Simulation summary

compound, symmetry, system, theory, remark, result
Al5As2Sb3, "Cm, #8", "neutral missing Al atom (site 5 of 5), 70-atom host supercell, chemical potentials taken from the elemental phases", r2SCAN meta-GGA, -, formation energy E_f 3.4 eV
Mg2Ag2In, "P4/mbm, #127", "(100)-oriented surface, 3.8 Å thick layer", HSE06 hybrid DFT, doubtful: it includes the strain energy of another functional's geometry, γ_surf 0.8 J/m^2